Computed values

When tetragonal CuLa₂ in I4/mcm is calculated with DFT-HSE06, the lowest q = 0 optical phonon frequency ν_opt (minus sign if imaginary) is 19.79 cm⁻¹. We ran DFT-PBEsol on tetragonal MoSi in P4/nmm and found that its C33 is 420.2 GPa, its C44 is 198.8 GPa, its Poisson's ratio (Voigt–Reuss–Hill average) is 0.229, its speed of sound (longitudinal, polycrystalline) is 7.703 km s⁻¹, its aggregate shear-wave velocity VS is 4.569 km s⁻¹ and its Debye characteristic temperature from elastic data is 628.0 K.